Relaxed structures from a DFT study of a Si vacancy near the interface of SiO2 on relaxed Si0.5Ge0.5(001)

They can include metastable forms and reference structures, such as a clean host or a free molecule. Learned potentials proposed many of the starting structures, and made any amorphous part.

A periodic cell (Ge47H4O72Si88), relaxed in r2SCAN:
211
Lattice="11.1006 0 0 0 11.1006 0 0.0499 0.6202 30.3851" pbc="T T T"
O 3.449 0.156 0.4
Ge 1.733 7.175 0.505
O 10.756 0.773 0.599
Ge 6.648 1.071 0.607
Si 9.422 4.23 0.646
Si 4.863 4.722 0.561
Si 6.677 6.317 0.613
O 5.067 9.23 0.571
Si 9.936 10.463 0.814
Si 1.797 2.955 1.285
Ge 10.6 2.362 1.591
Si 2.858 5.323 1.637
Si 5.693 8.198 1.692
Si 2.753 0.716 1.814
Ge 0.198 8.645 1.834
Ge 5.721 2.934 1.93
Si 8.146 11.084 2.144
Si 8.313 5.599 2.167
Ge 4.108 6.906 3.151
Ge 9.895 7.074 3.241
Si 1.577 10.05 3.183
Si 6.911 9.54 3.322
Ge 4.226 1.662 3.387
Ge 9.511 1.424 3.504
Si 7.03 4.203 3.498
Ge 0.207 5.472 4.633
Si 2.848 8.507 4.55
Ge 5.529 5.613 4.711
Si 8.429 8.364 4.74
Ge 5.584 11.128 4.706
Ge 0.056 11.178 4.698
Si 2.719 3.009 4.777
Si 8.363 2.926 4.901
Ge 1.473 7.067 5.993
Ge 6.994 1.435 6.148
Ge 1.447 1.504 6.115
Si 4.13 4.291 6.139
Si 9.796 4.312 6.141
Ge 7.013 6.991 6.099
Si 4.161 9.784 6.069
Si 9.75 9.798 6.092
Ge 0.057 2.915 7.53
Ge 5.567 2.883 7.503
Si 8.367 5.614 7.516
Si 2.805 5.696 7.485
Ge 0.052 8.438 7.477
Ge 5.607 8.464 7.47
Si 2.806 11.141 7.481
Si 8.397 11.154 7.506
Ge 4.147 1.474 8.881
Ge 9.741 1.481 8.896
Si 7.006 4.246 8.893
Si 1.463 4.305 8.877
Ge 9.715 7.044 8.884
Ge 4.185 7.064 8.877
Si 1.457 9.802 8.894
Si 7.007 9.825 8.872
Si 2.816 2.931 10.256
Si 8.379 2.891 10.273
Ge 0.025 5.619 10.275
Ge 5.585 5.634 10.263
Si 2.827 8.453 10.284
Si 8.344 8.469 10.258
Ge 0.06 11.18 10.298
Ge 5.607 11.193 10.278
Si 9.701 9.819 11.636
Ge 1.475 1.542 11.681
Ge 7.024 1.521 11.692
Si 4.169 4.281 11.653
Si 9.718 4.254 11.668
Ge 1.451 7.019 11.663
Ge 6.984 7.064 11.659
Si 4.195 9.827 11.65
Si 8.343 5.632 13.012
Ge 11.087 8.431 12.994
Si 2.873 11.216 13.018
Ge 0.049 2.951 13.098
Ge 5.62 2.998 13.053
Si 2.79 5.588 13.071
Ge 5.561 8.463 13.079
Si 8.387 11.182 13.059
Si 1.412 9.844 14.261
Ge 4.281 1.527 14.418
Ge 9.716 6.961 14.421
Si 7.042 9.798 14.428
Ge 9.725 1.528 14.463
Si 6.963 4.418 14.486
Ge 4.089 7.043 14.452
Si 1.46 4.27 14.554
Si 2.644 8.479 15.717
Si 8.339 3.003 15.775
Si 8.395 8.42 15.795
Ge 0.106 11.176 15.77
Ge 5.737 11.205 15.829
Si 2.831 2.81 15.868
Ge 5.545 5.81 15.941
Ge 0.07 5.7 15.964
Ge 3.767 10.205 16.872
Si 2.031 0.804 16.986
Si 10.208 9.379 16.96
Si 0.852 7.723 17.087
Si 7.166 1.551 17.154
Si 4.234 4.216 17.172
Ge 9.831 4.107 17.311
Si 6.957 7.288 17.309
H 10.818 3.031 17.783
O 8.439 0.953 18.043
O 7.618 6.122 18.225
O 3.294 5.08 18.259
H 3.953 9.805 18.329
Si 5.494 2.615 18.384
O 6.417 8.41 18.397
O 9.823 9.841 18.503
O 1.858 0.727 18.651
O 1.072 7.623 18.738
O 4.377 1.494 18.836
Si 8.802 5.398 19.05
Si 8.947 11.021 19.181
O 0.889 5.131 19.424
Si 2.4 4.591 19.52
O 9.839 6.556 19.539
Si 2.93 1.537 19.563
O 2.316 3.011 19.569
O 6.09 3.22 19.763
Si 0.336 6.614 19.771
Si 6.584 9.142 19.839
O 7.589 10.397 19.8
O 9.857 0.668 20.311
O 8.117 4.741 20.378
O 5.137 9.687 20.36
Si 6.624 4.289 20.828
O 3.014 5.074 20.922
O 5.599 5.539 20.869
O 7.153 8.129 20.985
O 3.143 1.069 21.08
O 3.885 7.518 21.073
O 0.667 6.966 21.302
Si 4.188 5.996 21.5
Si 4.319 8.986 21.58
Si 10.379 11.39 21.806
O 2.986 9.772 22.015
O 9.977 9.841 22.005
O 0.874 11.491 22.083
O 6.638 3.548 22.246
Si 2.472 11.295 22.253
Si 6.873 8.141 22.588
O 5.4 8.818 22.804
O 9.595 1.192 22.89
Si 0.41 6.707 22.87
O 4.146 5.856 23.108
O 6.913 6.615 23.101
O 10.909 5.251 23.247
O 10.345 7.678 23.379
O 7.988 8.956 23.429
Si 9.6 9.082 23.375
O 3.014 0.622 23.711
O 1.797 6.954 23.657
Si 6.328 3.147 23.773
O 4.915 2.401 23.978
Si 9.011 1.878 24.231
O 7.417 2.04 24.185
Si 3.129 6.302 24.291
O 9.669 3.322 24.366
O 6.4 4.517 24.642
Si 10.024 4.862 24.553
Si 7.105 5.975 24.58
O 10.161 9.858 24.652
Si 3.915 1.422 24.791
O 8.692 5.758 24.78
O 2.771 4.983 25.135
O 3.845 7.416 25.214
O 9.304 1.018 25.562
O 2.913 2.383 25.622
O 6.442 7.036 25.632
O 10.931 5.027 25.876
Si 10.154 10.81 25.934
O 4.681 11.561 25.869
Si 3.104 3.861 26.233
Si 5.043 7.585 26.293
O 0.568 11.256 26.277
O 4.596 4.048 26.825
O 5.065 9.127 26.799
O 9.535 10.017 27.205
Si 4.423 10.583 27.159
O 2.822 10.513 27.36
O 2.142 4.01 27.493
Si 10.684 5.151 27.459
O 4.741 6.617 27.56
O 9.189 5.723 27.719
Si 1.409 11.208 27.661
O 6.77 4.906 27.816
Si 5.172 5.088 27.912
O 0.599 6.274 28.052
O 10.875 3.716 28.235
O 1.494 1.583 28.301
Si 1.281 3.158 28.55
O 4.988 11.123 28.603
Si 7.942 5.534 28.713
Si 10.17 9.722 28.665
O 0.616 10.229 28.681
O 10.166 8.163 29.058
O 4.677 4.764 29.411
Si 0.166 7.015 29.436
O 7.408 6.895 29.459
H 7.484 2.175 29.779
O 9.354 10.57 29.768
O 8.364 4.478 29.876
O 1.785 3.576 30.016
Si 4.945 11.309 30.24
H 2.879 8.673 30.283
O 10.555 5.875 30.358

A periodic cell (Ge47H4O72Si88, charge +2), relaxed in r2SCAN:
211
Lattice="11.1006 0 0 0 11.1006 0 0.0499 0.6202 30.3851" pbc="T T T"
O 10.576 5.535 0.13
Ge 1.686 7.533 0.318
O 3.498 11.073 0.402
O 10.952 0.685 0.532
Ge 6.641 1.188 0.512
O 5.285 9.248 0.452
Si 4.761 4.726 0.598
Si 6.638 6.319 0.658
Si 9.974 10.483 0.803
Si 9.594 4.506 0.92
Si 1.01 1.759 1.012
Si 3.202 6.143 1.532
Si 5.897 8.337 1.658
Si 2.72 0.384 1.815
Ge 5.658 2.946 1.934
Ge 0.106 8.664 1.858
Si 8.241 0.243 2.06
Si 8.175 5.681 2.286
Ge 11.044 3.352 2.487
Ge 4.15 1.591 3.278
Ge 4.323 7.212 3.281
Ge 9.736 7.194 3.261
Si 7.036 9.747 3.259
Si 1.541 9.924 3.266
Ge 9.609 1.638 3.488
Si 6.967 4.173 3.539
Ge 11.041 5.407 4.441
Ge 5.537 11.11 4.646
Ge 0.019 0.103 4.677
Ge 5.528 5.631 4.742
Si 2.824 8.499 4.652
Si 8.375 8.493 4.756
Si 2.871 2.806 4.851
Si 8.267 2.873 4.961
Ge 1.44 6.921 5.898
Ge 1.394 1.49 6.131
Si 4.105 4.303 6.139
Si 9.692 4.286 6.143
Ge 6.992 7.053 6.096
Si 4.131 9.818 6.101
Si 9.73 9.839 6.111
Ge 6.899 1.385 6.163
Ge 0.03 8.379 7.401
Ge 5.527 2.863 7.52
Ge 11.111 2.931 7.524
Si 2.736 5.638 7.486
Si 8.334 5.659 7.511
Ge 5.569 8.477 7.487
Si 2.791 11.157 7.516
Si 8.351 11.153 7.525
Ge 4.102 1.491 8.92
Ge 9.691 1.491 8.893
Si 1.409 4.288 8.901
Si 6.969 4.268 8.873
Ge 4.125 7.057 8.853
Ge 9.693 7.057 8.885
Si 1.418 9.767 8.856
Si 6.969 9.828 8.895
Si 2.766 2.932 10.287
Si 8.339 2.908 10.268
Ge 5.536 5.632 10.25
Ge 11.088 5.628 10.286
Si 2.787 8.448 10.275
Si 8.313 8.469 10.267
Ge 0.017 11.158 10.268
Ge 5.577 11.199 10.302
Si 4.151 9.823 11.65
Si 9.665 9.822 11.638
Ge 1.427 1.521 11.679
Ge 6.991 1.541 11.697
Si 4.131 4.286 11.662
Si 9.678 4.261 11.673
Ge 1.417 7.024 11.67
Ge 6.942 7.059 11.652
Si 8.299 5.629 13.017
Ge 11.052 8.435 12.998
Si 2.833 11.212 13.024
Ge 11.109 2.942 13.097
Ge 5.585 3.007 13.066
Si 2.761 5.598 13.079
Ge 5.524 8.459 13.078
Si 8.358 11.196 13.06
Si 1.376 9.843 14.268
Ge 4.241 1.53 14.421
Ge 9.679 6.96 14.417
Si 7.007 9.805 14.415
Ge 9.689 1.533 14.479
Si 6.928 4.42 14.505
Ge 4.062 7.041 14.468
Si 1.431 4.269 14.554
Si 2.613 8.482 15.72
Si 8.312 3.011 15.796
Si 8.361 8.426 15.778
Ge 0.073 11.176 15.777
Ge 5.701 11.207 15.822
Si 2.806 2.82 15.882
Ge 0.033 5.696 15.96
Ge 5.517 5.809 15.965
Ge 3.737 10.208 16.872
Si 2 0.807 16.987
Si 10.171 9.372 16.958
Si 0.822 7.72 17.085
Si 7.135 1.541 17.155
Si 4.214 4.218 17.214
Ge 9.808 4.116 17.336
Si 6.939 7.296 17.308
H 10.804 3.037 17.781
O 8.401 0.914 18.024
O 7.637 6.159 18.227
O 3.284 5.068 18.311
H 3.933 9.81 18.327
Si 5.478 2.601 18.409
O 6.377 8.424 18.367
O 9.77 9.807 18.497
O 1.826 0.721 18.644
O 1.05 7.621 18.726
O 4.34 1.489 18.82
Si 8.796 5.423 19.079
Si 8.904 10.996 19.181
O 0.882 5.144 19.465
Si 2.9 1.524 19.564
O 2.278 2.995 19.582
Si 2.382 4.576 19.572
O 9.839 6.561 19.597
O 6.098 3.164 19.792
Si 0.342 6.633 19.802
Si 6.54 9.121 19.831
O 7.546 10.38 19.809
O 9.838 0.656 20.279
O 8.094 4.742 20.378
O 5.087 9.636 20.361
Si 6.621 4.251 20.851
O 5.564 5.474 20.889
O 7.111 8.072 20.942
O 2.987 5.027 20.988
O 3.137 1.032 21.066
O 3.86 7.463 21.149
O 0.722 7.039 21.309
Si 4.175 5.938 21.562
Si 4.298 8.946 21.611
Si 10.371 11.382 21.772
O 9.935 9.841 21.97
O 2.988 9.757 22.071
O 0.866 11.455 22.059
O 6.684 3.518 22.273
Si 2.463 11.284 22.255
Si 6.854 8.07 22.547
O 5.407 8.781 22.809
O 9.616 1.21 22.852
Si 0.51 6.783 22.886
O 6.87 6.543 23.067
O 11.001 5.327 23.241
O 4.168 5.77 23.173
Si 9.585 9.081 23.343
O 10.489 7.776 23.441
O 7.996 8.838 23.378
O 2.989 0.681 23.702
O 1.897 6.982 23.689
Si 6.389 3.114 23.802
O 4.959 2.401 24.006
Si 9.072 1.934 24.183
O 7.465 1.99 24.219
O 9.628 3.424 24.194
Si 3.179 6.268 24.359
Si 10.057 4.922 24.491
Si 7.157 5.958 24.55
O 9.974 9.945 24.62
O 6.512 4.476 24.687
O 8.756 5.854 24.72
Si 3.929 1.429 24.782
O 2.76 4.985 25.241
O 3.927 7.338 25.313
O 9.533 1.209 25.552
O 6.534 7.006 25.634
O 2.981 2.388 25.682
O 4.677 11.508 25.82
O 10.904 5.011 25.869
Si 10.177 10.88 25.878
O 0.661 11.059 26.16
Si 3.153 3.858 26.313
Si 5.164 7.548 26.331
O 5.177 9.102 26.81
O 4.653 4.086 26.887
Si 4.477 10.538 27.111
O 9.499 10.19 27.187
Si 10.646 5.074 27.445
O 2.886 10.38 27.369
O 2.231 3.957 27.626
Si 1.461 11.084 27.558
O 4.974 6.617 27.658
O 9.142 5.578 27.793
Si 5.212 5.059 28.036
O 1.51 1.482 28.136
O 10.872 3.609 28.132
O 0.549 6.19 28.092
O 6.765 4.656 28.246
Si 1.248 3.025 28.484
O 5.036 11.162 28.534
Si 10.149 9.777 28.597
O 0.619 10.196 28.629
Si 8.029 5.371 28.931
O 10.12 8.194 28.911
Si 0.147 7.107 29.359
O 4.472 4.829 29.471
O 7.479 6.779 29.591
H 7.419 2.354 29.681
O 9.385 10.585 29.775
O 1.527 3.213 30.075
O 8.675 4.465 30.14
H 2.708 9.217 30.201
Si 5.019 11.317 30.157

A periodic cell (Ge47H4O72Si88, charge +1, net moment 1 μB), relaxed in r2SCAN:
211
Lattice="11.1006 0 0 0 11.1006 0 0.0499 0.6202 30.3851" pbc="T T T"
O 10.543 5.533 0.126
Ge 1.724 7.447 0.374
O 5.292 9.243 0.448
O 3.497 11.07 0.404
O 10.961 0.679 0.547
Ge 6.641 1.191 0.522
Si 4.722 4.803 0.63
Si 6.63 6.322 0.666
Si 9.984 10.473 0.816
Si 9.582 4.507 0.94
Si 1.014 1.758 1.031
Si 2.95 5.878 1.707
Si 5.88 8.324 1.669
Si 2.726 0.378 1.825
Ge 0.123 8.645 1.846
Ge 5.652 2.982 1.901
Si 8.24 0.232 2.062
Si 8.167 5.699 2.291
Ge 11.052 3.359 2.5
Ge 4.276 7.182 3.187
Ge 4.175 1.6 3.26
Ge 9.743 7.192 3.259
Si 7.035 9.731 3.252
Si 1.543 9.912 3.266
Ge 9.605 1.639 3.476
Si 6.961 4.177 3.537
Ge 11.038 5.409 4.449
Si 2.844 8.478 4.628
Ge 5.542 11.106 4.641
Ge 0.016 0.101 4.664
Ge 5.505 5.658 4.702
Si 8.379 8.488 4.753
Si 2.896 2.787 4.857
Si 8.264 2.876 4.952
Ge 1.447 6.919 5.884
Ge 1.39 1.486 6.121
Si 4.117 4.317 6.124
Si 9.687 4.287 6.138
Ge 6.984 7.045 6.08
Si 4.13 9.811 6.085
Si 9.733 9.838 6.104
Ge 6.901 1.387 6.156
Ge 0.035 8.374 7.39
Ge 0.011 2.933 7.515
Ge 5.527 2.866 7.508
Si 2.739 5.64 7.477
Si 8.327 5.655 7.502
Ge 5.572 8.476 7.475
Si 2.79 11.153 7.501
Si 8.352 11.153 7.517
Ge 4.128 7.058 8.844
Si 1.418 9.765 8.848
Ge 4.101 1.491 8.907
Ge 9.694 1.493 8.885
Si 1.412 4.288 8.894
Si 6.967 4.268 8.87
Ge 9.691 7.056 8.873
Si 6.97 9.826 8.886
Ge 5.535 5.634 10.244
Si 2.768 2.931 10.278
Si 8.34 2.908 10.261
Ge 11.086 5.627 10.276
Si 2.789 8.447 10.267
Si 8.314 8.469 10.258
Ge 0.018 11.158 10.26
Ge 5.575 11.2 10.288
Ge 6.945 7.059 11.646
Si 4.153 9.824 11.643
Si 9.666 9.822 11.631
Ge 1.429 1.521 11.672
Ge 6.992 1.539 11.689
Si 4.132 4.287 11.656
Si 9.68 4.261 11.668
Ge 1.417 7.023 11.661
Si 8.301 5.631 13.012
Ge 11.054 8.435 12.99
Si 2.834 11.212 13.018
Ge 11.112 2.942 13.091
Ge 5.586 3.007 13.057
Si 2.761 5.597 13.073
Ge 5.527 8.461 13.071
Si 8.359 11.196 13.053
Si 1.378 9.843 14.264
Ge 4.243 1.532 14.416
Ge 9.682 6.962 14.411
Si 7.009 9.806 14.412
Ge 9.693 1.532 14.473
Si 1.433 4.269 14.55
Si 6.931 4.418 14.499
Ge 4.064 7.043 14.461
Si 2.616 8.482 15.718
Si 8.314 3.009 15.79
Si 8.365 8.429 15.775
Ge 0.076 11.177 15.775
Ge 5.704 11.209 15.819
Si 2.808 2.821 15.88
Ge 0.037 5.699 15.956
Ge 5.519 5.811 15.959
Ge 3.739 10.21 16.868
Si 2.004 0.809 16.985
Si 10.176 9.372 16.956
Si 0.825 7.72 17.085
Si 7.138 1.543 17.154
Si 4.217 4.22 17.21
Ge 9.809 4.12 17.328
Si 6.942 7.299 17.303
H 10.802 3.043 17.785
O 8.402 0.918 18.032
O 7.639 6.167 18.231
O 3.291 5.069 18.315
H 3.932 9.812 18.324
Si 5.483 2.606 18.404
O 6.38 8.427 18.367
O 9.776 9.81 18.498
O 1.832 0.725 18.646
O 1.054 7.621 18.73
O 4.347 1.492 18.823
Si 8.8 5.424 19.073
Si 8.911 10.997 19.182
O 0.888 5.144 19.471
Si 2.907 1.526 19.564
O 2.286 2.997 19.592
Si 2.389 4.578 19.575
O 9.844 6.559 19.599
O 6.098 3.17 19.792
Si 0.346 6.633 19.804
Si 6.546 9.121 19.83
O 7.555 10.378 19.815
O 9.845 0.656 20.282
O 8.098 4.745 20.374
O 5.096 9.637 20.365
Si 6.625 4.256 20.849
O 5.568 5.478 20.894
O 7.116 8.069 20.939
O 2.993 5.032 20.991
O 3.147 1.034 21.067
O 3.865 7.468 21.156
O 0.723 7.037 21.314
Si 4.18 5.941 21.568
Si 4.308 8.95 21.616
Si 10.381 11.386 21.775
O 9.949 9.844 21.975
O 3.002 9.765 22.081
O 0.877 11.46 22.062
O 6.694 3.523 22.272
Si 2.475 11.292 22.262
Si 6.865 8.068 22.546
O 5.419 8.782 22.811
O 9.627 1.215 22.854
Si 0.521 6.787 22.894
O 6.881 6.542 23.065
O 4.174 5.772 23.179
O 11.017 5.332 23.26
Si 9.595 9.086 23.349
O 10.502 7.784 23.448
O 8.007 8.838 23.372
O 2.999 0.695 23.707
O 1.912 6.994 23.688
Si 6.4 3.12 23.802
O 4.97 2.407 23.999
Si 9.083 1.938 24.187
O 7.476 1.995 24.216
O 9.638 3.429 24.192
Si 3.189 6.278 24.368
Si 10.068 4.925 24.508
Si 7.167 5.963 24.553
O 9.974 9.954 24.624
O 6.522 4.481 24.687
O 8.766 5.859 24.718
Si 3.941 1.445 24.789
O 2.762 5.002 25.253
O 3.942 7.352 25.31
O 9.541 1.213 25.554
O 6.545 7.02 25.625
O 2.997 2.412 25.681
O 4.693 11.528 25.824
O 10.902 5.006 25.888
Si 10.186 10.883 25.888
O 0.671 11.064 26.155
Si 3.156 3.877 26.331
Si 5.179 7.564 26.333
O 5.196 9.121 26.795
O 4.649 4.117 26.909
Si 4.49 10.552 27.116
O 9.512 10.193 27.193
O 2.897 10.384 27.346
Si 10.639 5.067 27.47
O 2.222 3.961 27.633
Si 1.473 11.085 27.556
O 4.992 6.642 27.657
O 9.127 5.552 27.8
O 1.525 1.485 28.126
O 10.87 3.595 28.141
Si 5.204 5.086 28.071
O 0.54 6.182 28.11
O 6.75 4.658 28.275
Si 1.25 3.021 28.497
O 5.037 11.169 28.539
Si 10.166 9.775 28.606
O 0.636 10.197 28.623
O 10.136 8.194 28.904
Si 8.023 5.368 28.956
Si 0.159 7.108 29.385
O 4.443 4.891 29.49
O 7.493 6.783 29.599
H 7.423 2.329 29.679
O 9.403 10.592 29.775
O 1.529 3.202 30.083
O 8.666 4.454 30.16
H 2.737 9.122 30.224
Si 5.024 11.313 30.17

A periodic cell (Ge47H4O72Si88, charge +2), relaxed in HSE06:
211
Lattice="11.1006 0 0 0 11.1006 0 0.0499 0.6202 30.3851" pbc="T T T"
O 10.606 5.539 0.172
Ge 1.698 7.565 0.32
O 3.508 11.081 0.418
Ge 6.644 1.194 0.51
O 5.292 9.261 0.457
O 10.942 0.688 0.563
Si 4.785 4.741 0.605
Si 6.642 6.336 0.668
Si 9.972 10.482 0.812
Si 9.591 4.524 0.937
Si 0.999 1.768 1.012
Si 3.267 6.213 1.514
Si 5.903 8.348 1.657
Si 2.712 0.397 1.816
Ge 5.67 2.954 1.94
Ge 0.112 8.671 1.871
Si 8.234 0.238 2.061
Si 8.173 5.7 2.296
Ge 11.02 3.349 2.495
Ge 4.157 1.594 3.276
Ge 4.34 7.23 3.311
Ge 9.746 7.198 3.272
Si 7.037 9.743 3.265
Si 1.548 9.935 3.271
Ge 9.597 1.63 3.493
Si 6.98 4.175 3.542
Ge 11.037 5.389 4.434
Ge 5.536 11.106 4.65
Ge 0.015 0.1 4.673
Ge 5.546 5.629 4.747
Si 2.821 8.509 4.662
Si 8.381 8.494 4.758
Si 2.939 2.749 4.936
Si 8.266 2.87 4.969
Ge 1.436 6.912 5.891
Si 9.688 4.288 6.144
Ge 6.998 7.058 6.105
Si 4.128 9.823 6.11
Si 9.73 9.842 6.115
Ge 6.897 1.383 6.168
Ge 1.374 1.479 6.151
Si 4.119 4.326 6.162
Ge 0.029 8.374 7.396
Ge 5.529 2.859 7.53
Ge 11.106 2.943 7.532
Si 2.732 5.648 7.493
Si 8.337 5.657 7.512
Ge 5.571 8.484 7.488
Si 2.791 11.156 7.525
Si 8.352 11.155 7.525
Ge 4.098 1.492 8.931
Ge 9.69 1.495 8.895
Si 1.412 4.293 8.907
Si 6.973 4.272 8.877
Ge 4.126 7.066 8.856
Ge 9.693 7.059 8.888
Si 1.415 9.762 8.855
Si 6.973 9.832 8.896
Ge 5.536 5.636 10.246
Si 2.765 2.938 10.289
Si 8.339 2.913 10.267
Ge 11.089 5.632 10.286
Si 2.786 8.453 10.275
Si 8.313 8.474 10.264
Ge 0.019 11.16 10.264
Ge 5.58 11.201 10.3
Si 4.152 9.826 11.646
Si 9.666 9.825 11.633
Ge 1.428 1.523 11.679
Ge 6.994 1.544 11.696
Si 4.133 4.292 11.659
Si 9.679 4.264 11.67
Ge 1.42 7.027 11.67
Ge 6.944 7.062 11.651
Si 8.302 5.633 13.01
Ge 11.053 8.44 12.993
Si 2.837 11.213 13.018
Si 8.362 11.198 13.05
Ge 11.109 2.947 13.091
Ge 5.587 3.012 13.057
Si 2.765 5.6 13.074
Ge 5.523 8.463 13.075
Si 1.382 9.846 14.261
Ge 4.244 1.534 14.412
Ge 9.68 6.966 14.411
Si 7.013 9.81 14.405
Ge 9.69 1.535 14.47
Si 1.432 4.276 14.544
Si 6.935 4.422 14.494
Ge 4.061 7.046 14.466
Si 2.608 8.487 15.716
Si 8.315 3.013 15.785
Si 8.363 8.435 15.768
Ge 0.08 11.183 15.761
Ge 5.708 11.214 15.809
Si 2.806 2.825 15.862
Ge 0.034 5.702 15.949
Ge 5.526 5.811 15.952
Si 10.175 9.384 16.943
Ge 3.74 10.217 16.855
Si 2.009 0.818 16.968
Si 7.136 1.552 17.149
Si 0.814 7.726 17.079
Si 4.215 4.215 17.188
Ge 9.82 4.111 17.319
Si 6.949 7.296 17.296
H 10.814 3.029 17.762
O 8.392 0.935 18.034
O 7.665 6.161 18.197
O 3.293 5.068 18.283
H 3.936 9.818 18.312
Si 5.468 2.606 18.387
O 6.383 8.411 18.363
O 9.774 9.835 18.475
O 1.829 0.739 18.623
O 1.032 7.619 18.721
O 4.34 1.486 18.795
Si 8.801 5.411 19.062
Si 8.904 11.007 19.174
O 0.895 5.138 19.431
Si 2.906 1.53 19.544
Si 2.396 4.582 19.545
O 2.301 3.004 19.57
O 9.843 6.534 19.605
O 6.058 3.187 19.772
Si 0.344 6.615 19.792
Si 6.543 9.12 19.818
O 7.551 10.374 19.79
O 9.828 0.655 20.287
O 8.079 4.728 20.345
O 5.091 9.639 20.339
Si 6.609 4.252 20.833
O 5.568 5.481 20.915
O 7.11 8.087 20.941
O 3.14 1.042 21.047
O 2.997 5.048 20.955
O 3.87 7.48 21.145
O 0.731 6.992 21.304
Si 4.17 5.954 21.556
Si 4.304 8.965 21.595
Si 10.38 11.393 21.773
O 9.967 9.851 21.985
O 0.875 11.479 22.043
O 2.995 9.776 22.052
O 6.691 3.502 22.244
Si 2.469 11.3 22.238
Si 6.853 8.104 22.544
O 5.408 8.817 22.795
O 9.63 1.213 22.862
Si 0.483 6.748 22.876
O 6.87 6.584 23.072
O 10.986 5.291 23.242
O 4.126 5.791 23.164
Si 9.587 9.069 23.332
O 10.421 7.719 23.377
O 7.99 8.888 23.363
O 2.988 0.69 23.689
O 1.847 6.974 23.713
Si 6.389 3.115 23.773
O 4.98 2.368 23.976
Si 9.087 1.915 24.202
O 7.488 2.031 24.213
O 9.716 3.371 24.298
Si 3.151 6.28 24.361
Si 10.061 4.904 24.509
Si 7.136 5.957 24.537
O 6.46 4.487 24.642
O 10.023 9.859 24.64
O 8.726 5.79 24.707
Si 3.938 1.427 24.765
O 2.768 4.996 25.256
O 3.911 7.35 25.305
O 9.474 1.119 25.55
O 6.518 6.998 25.629
O 3.011 2.405 25.663
O 4.67 11.507 25.815
O 10.903 5.088 25.878
Si 10.167 10.82 25.883
O 0.642 11.051 26.166
Si 3.164 3.863 26.315
Si 5.151 7.554 26.32
O 5.164 9.106 26.801
O 4.655 4.097 26.908
Si 4.469 10.542 27.106
O 9.499 10.133 27.196
O 2.879 10.392 27.366
Si 10.647 5.098 27.451
O 2.232 3.939 27.621
Si 1.448 11.08 27.555
O 4.965 6.63 27.65
O 9.147 5.6 27.811
Si 5.212 5.081 28.044
O 1.482 1.478 28.129
O 10.868 3.619 28.103
O 0.557 6.188 28.125
O 6.766 4.685 28.262
Si 1.233 3.022 28.471
O 5.026 11.158 28.534
Si 10.154 9.761 28.612
O 0.622 10.184 28.628
Si 8.033 5.397 28.943
O 10.131 8.188 28.956
Si 0.16 7.103 29.39
O 4.477 4.861 29.481
O 7.487 6.802 29.606
H 7.429 2.372 29.686
O 9.398 10.588 29.778
O 1.497 3.208 30.063
O 8.681 4.491 30.149
H 2.713 9.239 30.172
Si 5.019 11.322 30.155
